Relaxed structures from a DFT study of atomic H adsorbed on Al-terminated Al3Ta(110) precovered with 9.3 C per nm²

They can include metastable forms and reference structures, such as a clean host or a free molecule. Learned potentials proposed many of the starting structures, and made any amorphous part.

A slab (Al66C13HTa18), relaxed in rev-vdW-DF2 with the first 48 atoms held:
98
Lattice="10.8783 0 0 -2.7196 12.8247 0 0 0 25" pbc="T T F"
Al 1.36 2.138 6
Al 4.079 2.138 6
Al 6.799 2.138 6
Al 9.518 2.138 6
Al -1.36 6.412 6
Al 1.36 6.412 6
Al 4.079 6.412 6
Al 6.799 6.412 6
Al -1.36 10.687 6
Al 1.36 10.687 6
Al 4.079 10.687 6
Al 6.799 10.687 6
Al 0 0 7.36
Ta 2.72 0 7.36
Al 5.439 0 7.36
Ta 8.159 0 7.36
Ta 0 4.275 7.36
Al 2.72 4.275 7.36
Ta 5.439 4.275 7.36
Al 8.159 4.275 7.36
Al 0 8.55 7.36
Ta 2.72 8.55 7.36
Al 5.439 8.55 7.36
Ta 8.159 8.55 7.36
Al 1.36 2.138 8.72
Al 4.079 2.138 8.72
Al 6.799 2.138 8.72
Al 9.518 2.138 8.72
Al -1.36 6.412 8.72
Al 1.36 6.412 8.72
Al 4.079 6.412 8.72
Al 6.799 6.412 8.72
Al -1.36 10.687 8.72
Al 1.36 10.687 8.72
Al 4.079 10.687 8.72
Al 6.799 10.687 8.72
Ta 0 0 10.079
Al 2.72 0 10.079
Ta 5.439 0 10.079
Al 8.159 0 10.079
Al 0 4.275 10.079
Ta 2.72 4.275 10.079
Al 5.439 4.275 10.079
Ta 8.159 4.275 10.079
Ta 0 8.55 10.079
Al 2.72 8.55 10.079
Ta 5.439 8.55 10.079
Al 8.159 8.55 10.079
Al 1.242 2.149 11.254
Al 9.489 2.067 11.299
Al 4.055 2.191 11.272
Al 6.716 2.158 11.269
Al 4.008 10.682 11.32
Al 1.47 6.343 11.425
Al 6.867 6.405 11.364
Al -1.358 10.667 11.442
Al -1.286 6.342 11.506
Al 6.785 10.716 11.467
Al 4.199 6.43 11.562
Al 1.375 10.804 11.674
Ta 2.591 0.426 12.723
Al 8.13 3.72 12.829
Ta -0.092 3.987 12.815
Ta 8.229 8.417 12.783
Ta 2.708 8.469 12.843
Ta 7.956 0.312 12.89
Ta 5.455 4.122 12.882
C 5.197 10.966 12.909
Al 0.033 0.033 13.004
Al 0.003 8.628 13.002
Al 2.576 3.591 13.096
Al 5.566 9.005 13.105
Al 5.285 0.723 13.234
C 1.158 2.079 13.381
C 6.715 2.223 13.375
C -1.06 6.905 13.618
C 4.392 7.516 13.804
C 1.836 10.168 13.803
Al 6.209 6.66 13.872
Al 0.89 6.337 14.007
Al 3.595 11.153 14.123
C 6.999 4.932 14.231
C 9.422 0.297 14.341
C 7.219 9.539 14.294
Al -1.856 10.319 14.326
C 3.977 4.146 14.356
C -1.123 12.067 14.354
C 9.491 3.643 14.557
Al 8.851 5.518 14.56
Al 3.372 6.035 14.641
C 3.912 0.77 14.719
Al 6.226 11.207 14.686
Al 0.808 11.624 14.666
Al 10.426 1.958 14.865
Al 7.297 3.149 15.18
Al 1.956 1.017 15.296
Al 4.735 2.523 15.29
H 4.679 10.97 15.558

A slab (Al66C13HTa18), relaxed in rev-vdW-DF2 with the first 48 atoms held:
98
Lattice="10.8783 0 0 -2.7196 12.8247 0 0 0 25" pbc="T T F"
Al 1.36 2.138 6
Al 4.079 2.138 6
Al 6.799 2.138 6
Al 9.518 2.138 6
Al -1.36 6.412 6
Al 1.36 6.412 6
Al 4.079 6.412 6
Al 6.799 6.412 6
Al -1.36 10.687 6
Al 1.36 10.687 6
Al 4.079 10.687 6
Al 6.799 10.687 6
Al 0 0 7.36
Ta 2.72 0 7.36
Al 5.439 0 7.36
Ta 8.159 0 7.36
Ta 0 4.275 7.36
Al 2.72 4.275 7.36
Ta 5.439 4.275 7.36
Al 8.159 4.275 7.36
Al 0 8.55 7.36
Ta 2.72 8.55 7.36
Al 5.439 8.55 7.36
Ta 8.159 8.55 7.36
Al 1.36 2.138 8.72
Al 4.079 2.138 8.72
Al 6.799 2.138 8.72
Al 9.518 2.138 8.72
Al -1.36 6.412 8.72
Al 1.36 6.412 8.72
Al 4.079 6.412 8.72
Al 6.799 6.412 8.72
Al -1.36 10.687 8.72
Al 1.36 10.687 8.72
Al 4.079 10.687 8.72
Al 6.799 10.687 8.72
Ta 0 0 10.079
Al 2.72 0 10.079
Ta 5.439 0 10.079
Al 8.159 0 10.079
Al 0 4.275 10.079
Ta 2.72 4.275 10.079
Al 5.439 4.275 10.079
Ta 8.159 4.275 10.079
Ta 0 8.55 10.079
Al 2.72 8.55 10.079
Ta 5.439 8.55 10.079
Al 8.159 8.55 10.079
Al 1.242 2.105 11.215
Al 9.459 2.08 11.301
Al 4.051 2.185 11.259
Al 6.705 2.189 11.275
Al 6.911 6.407 11.34
Al 4.226 6.389 11.382
Al 4.14 10.738 11.365
Al -1.213 6.326 11.497
Al -1.318 10.689 11.511
Al 1.467 6.302 11.589
Al 6.795 10.645 11.627
Al 1.436 10.818 11.672
Ta 2.557 0.404 12.693
Ta -0.035 3.956 12.671
Ta 5.396 4.19 12.827
Ta 8.401 8.367 12.786
Ta 7.909 0.328 12.896
Al 8.111 3.738 12.878
Al 10.83 0.2 13.039
Al 2.598 3.56 12.995
Al 0.397 8.573 13.04
Ta 3.234 8.6 13.077
C 5.19 10.922 13.206
Al 5.241 0.809 13.254
C 1.17 2.094 13.35
C 6.686 2.266 13.364
C 1.898 7.089 13.549
C 1.823 10.185 13.738
Al 6.264 6.683 13.808
C -1.137 7.282 13.86
Al 6.025 9.236 13.899
Al 0.44 6.03 14.201
Al 3.478 11.321 14.214
C 9.324 0.708 14.332
C 3.882 4.231 14.338
C 7.058 4.899 14.278
Al 3.547 6.173 14.333
C 4.668 7.824 14.315
C -1.296 12.045 14.301
Al 8.472 10.453 14.371
Al 8.806 5.657 14.58
Al 0.631 11.534 14.588
C 3.812 0.686 14.665
C -0.613 4.309 14.672
Al -0.377 2.306 14.898
Al 6.067 11.715 15.11
Al 6.745 3.162 15.204
Al 1.848 0.979 15.253
Al 4.271 2.526 15.357
H 4.369 11.456 15.749

A slab (Al66C13HTa18), relaxed in rev-vdW-DF2 with the first 48 atoms held:
98
Lattice="10.8783 0 0 -2.7196 12.8247 0 0 0 25" pbc="T T F"
Al 1.36 2.138 6
Al 4.079 2.138 6
Al 6.799 2.138 6
Al 9.518 2.138 6
Al -1.36 6.412 6
Al 1.36 6.412 6
Al 4.079 6.412 6
Al 6.799 6.412 6
Al -1.36 10.687 6
Al 1.36 10.687 6
Al 4.079 10.687 6
Al 6.799 10.687 6
Al 0 0 7.36
Ta 2.72 0 7.36
Al 5.439 0 7.36
Ta 8.159 0 7.36
Ta 0 4.275 7.36
Al 2.72 4.275 7.36
Ta 5.439 4.275 7.36
Al 8.159 4.275 7.36
Al 0 8.55 7.36
Ta 2.72 8.55 7.36
Al 5.439 8.55 7.36
Ta 8.159 8.55 7.36
Al 1.36 2.138 8.72
Al 4.079 2.138 8.72
Al 6.799 2.138 8.72
Al 9.518 2.138 8.72
Al -1.36 6.412 8.72
Al 1.36 6.412 8.72
Al 4.079 6.412 8.72
Al 6.799 6.412 8.72
Al -1.36 10.687 8.72
Al 1.36 10.687 8.72
Al 4.079 10.687 8.72
Al 6.799 10.687 8.72
Ta 0 0 10.079
Al 2.72 0 10.079
Ta 5.439 0 10.079
Al 8.159 0 10.079
Al 0 4.275 10.079
Ta 2.72 4.275 10.079
Al 5.439 4.275 10.079
Ta 8.159 4.275 10.079
Ta 0 8.55 10.079
Al 2.72 8.55 10.079
Ta 5.439 8.55 10.079
Al 8.159 8.55 10.079
Al 4.083 2.209 11.239
Al 6.725 2.139 11.286
Al 9.479 2.083 11.305
Al 1.218 2.169 11.251
Al 4.062 10.684 11.339
Al 1.46 6.369 11.401
Al 6.852 6.379 11.358
Al -1.303 6.325 11.465
Al 6.817 10.679 11.47
Al 4.199 6.422 11.6
Al -1.349 10.682 11.579
Al 1.44 10.716 11.621
Ta 2.635 0.476 12.754
Al 8.085 3.718 12.819
Ta -0.143 4.059 12.803
Ta 8.208 8.347 12.797
Al 0.023 0.065 12.893
Ta 8.015 0.301 12.918
Al 2.543 3.874 12.878
Ta 5.393 4.064 12.88
Ta 2.721 8.462 12.854
C 5.281 10.946 12.924
Al -0.003 8.465 12.992
Al 5.34 0.529 13.077
Al 5.56 8.948 13.064
C 1.223 2.094 13.339
C 6.672 2.144 13.423
C -1.086 11.692 13.419
C -0.964 6.66 13.553
C 1.925 10.221 13.725
C 4.393 7.428 13.811
Al 6.233 6.593 13.877
Al 1.006 6.278 14.048
Al 3.687 11.116 14.163
C 6.959 4.838 14.264
C 7.338 9.51 14.256
C 9.548 0.275 14.362
C 3.863 3.868 14.411
Al -1.642 10.161 14.503
C 3.876 0.689 14.562
C 9.485 3.574 14.579
Al 8.827 5.457 14.598
Al 6.349 11.181 14.669
Al 0.67 11.496 14.682
Al -0.298 1.951 14.836
Al 3.467 5.9 14.76
Al 2.428 2.187 15.059
Al 5.109 2.277 15.106
Al 7.511 3.082 15.202
H 4.783 10.93 15.567

A slab (Al66C13HTa18), relaxed in rev-vdW-DF2 with the first 48 atoms held:
98
Lattice="10.8783 0 0 -2.7196 12.8247 0 0 0 25" pbc="T T F"
Al 1.36 2.138 6
Al 4.079 2.138 6
Al 6.799 2.138 6
Al 9.518 2.138 6
Al -1.36 6.412 6
Al 1.36 6.412 6
Al 4.079 6.412 6
Al 6.799 6.412 6
Al -1.36 10.687 6
Al 1.36 10.687 6
Al 4.079 10.687 6
Al 6.799 10.687 6
Al 0 0 7.36
Ta 2.72 0 7.36
Al 5.439 0 7.36
Ta 8.159 0 7.36
Ta 0 4.275 7.36
Al 2.72 4.275 7.36
Ta 5.439 4.275 7.36
Al 8.159 4.275 7.36
Al 0 8.55 7.36
Ta 2.72 8.55 7.36
Al 5.439 8.55 7.36
Ta 8.159 8.55 7.36
Al 1.36 2.138 8.72
Al 4.079 2.138 8.72
Al 6.799 2.138 8.72
Al 9.518 2.138 8.72
Al -1.36 6.412 8.72
Al 1.36 6.412 8.72
Al 4.079 6.412 8.72
Al 6.799 6.412 8.72
Al -1.36 10.687 8.72
Al 1.36 10.687 8.72
Al 4.079 10.687 8.72
Al 6.799 10.687 8.72
Ta 0 0 10.079
Al 2.72 0 10.079
Ta 5.439 0 10.079
Al 8.159 0 10.079
Al 0 4.275 10.079
Ta 2.72 4.275 10.079
Al 5.439 4.275 10.079
Ta 8.159 4.275 10.079
Ta 0 8.55 10.079
Al 2.72 8.55 10.079
Ta 5.439 8.55 10.079
Al 8.159 8.55 10.079
Al 1.238 2.079 11.196
Al 9.409 2.065 11.311
Al 4.045 2.18 11.254
Al 6.717 2.222 11.312
Al 4.188 6.408 11.412
Al 6.843 6.398 11.362
Al 4.174 10.725 11.409
Al 6.907 10.689 11.417
Al -1.291 6.327 11.532
Al -1.308 10.679 11.5
Al 1.408 6.331 11.604
Al 1.391 10.736 11.581
Ta -0.049 3.888 12.616
Ta 2.529 0.399 12.724
Ta 8.277 8.408 12.731
Ta 7.779 0.281 12.902
Ta 5.389 4.199 12.889
Al 10.784 0.162 12.974
Al 2.569 3.559 12.957
Ta 2.923 8.512 12.988
Al 8.157 3.84 13.077
Al 0.153 8.624 13.15
Al 5.158 0.997 13.335
C 1.135 2.089 13.312
Al 5.711 9.145 13.336
C 6.721 2.298 13.419
C 4.891 10.931 13.514
C 1.614 7.084 13.682
C 1.528 10.165 13.702
C -1.445 7.178 13.808
Al 6.21 6.704 13.879
Al 3.077 11.381 13.946
Al 0.102 5.972 14.082
C 4.47 7.699 14.066
C 9.274 0.658 14.228
C 3.812 4.24 14.312
C 6.91 4.928 14.347
C -1.386 12.071 14.257
Al 3.306 6.156 14.368
Al 8.42 10.437 14.38
C 9.91 4.21 14.472
C 3.715 0.702 14.708
Al 0.465 11.532 14.704
Al 10.366 2.257 14.839
Al 6.144 11.646 15.022
Al 1.723 1.014 15.249
Al 8.577 5.64 15.171
Al 6.613 3.174 15.275
Al 4.112 2.569 15.447
H 8.585 6.122 16.691

A slab (Al66C13HTa18), relaxed in rev-vdW-DF2 with the first 48 atoms held:
98
Lattice="10.8783 0 0 -2.7196 12.8247 0 0 0 25" pbc="T T F"
Al 1.36 2.138 6
Al 4.079 2.138 6
Al 6.799 2.138 6
Al 9.518 2.138 6
Al -1.36 6.412 6
Al 1.36 6.412 6
Al 4.079 6.412 6
Al 6.799 6.412 6
Al -1.36 10.687 6
Al 1.36 10.687 6
Al 4.079 10.687 6
Al 6.799 10.687 6
Al 0 0 7.36
Ta 2.72 0 7.36
Al 5.439 0 7.36
Ta 8.159 0 7.36
Ta 0 4.275 7.36
Al 2.72 4.275 7.36
Ta 5.439 4.275 7.36
Al 8.159 4.275 7.36
Al 0 8.55 7.36
Ta 2.72 8.55 7.36
Al 5.439 8.55 7.36
Ta 8.159 8.55 7.36
Al 1.36 2.138 8.72
Al 4.079 2.138 8.72
Al 6.799 2.138 8.72
Al 9.518 2.138 8.72
Al -1.36 6.412 8.72
Al 1.36 6.412 8.72
Al 4.079 6.412 8.72
Al 6.799 6.412 8.72
Al -1.36 10.687 8.72
Al 1.36 10.687 8.72
Al 4.079 10.687 8.72
Al 6.799 10.687 8.72
Ta 0 0 10.079
Al 2.72 0 10.079
Ta 5.439 0 10.079
Al 8.159 0 10.079
Al 0 4.275 10.079
Ta 2.72 4.275 10.079
Al 5.439 4.275 10.079
Ta 8.159 4.275 10.079
Ta 0 8.55 10.079
Al 2.72 8.55 10.079
Ta 5.439 8.55 10.079
Al 8.159 8.55 10.079
Al 4.044 2.197 11.244
Al 1.412 2.036 11.261
Al 9.54 2.107 11.264
Al 6.807 2.194 11.251
Al 6.794 6.407 11.352
Al 6.868 10.71 11.357
Al 4.144 10.804 11.437
Al 4.147 6.395 11.496
Al -1.34 10.682 11.465
Al 1.329 10.687 11.482
Al 1.345 6.295 11.602
Al 9.517 6.352 11.567
Ta 0.121 3.781 12.69
Ta 5.528 4.139 12.701
Ta 2.717 0.177 12.794
Ta 8.053 0.379 12.834
Ta 8.109 8.465 12.829
Ta 2.646 8.489 12.882
Al 8.212 3.84 13.066
Al 0.052 0.334 13.15
Al 5.278 1.278 13.165
Al -0.059 8.703 13.208
C 1.359 2.105 13.347
Al 2.85 3.66 13.26
C 7.007 2.209 13.369
Al 5.399 9.254 13.411
C 4.64 11.171 13.478
C 9.253 7.028 13.647
C 1.406 10.148 13.606
C 1.377 7.171 13.693
Al 5.983 6.641 13.804
Al 2.806 11.513 13.847
C 4.278 7.687 13.913
Al -0.047 5.935 14.059
C 7.117 9.77 14.277
C 9.358 0.482 14.423
C 9.821 4.155 14.419
C 6.751 4.888 14.368
Al -1.971 10.476 14.367
C 4.369 0.161 14.455
Al 3.035 6.244 14.468
C -1.242 12.249 14.519
Al 6.201 11.427 14.73
Al 0.51 11.406 14.945
Al 10.114 2.242 15.13
Al 8.432 5.62 15.131
Al 6.41 3.07 15.175
Al 1.628 1.292 15.367
Al 4.17 1.795 15.633
H 8.552 6.137 16.634
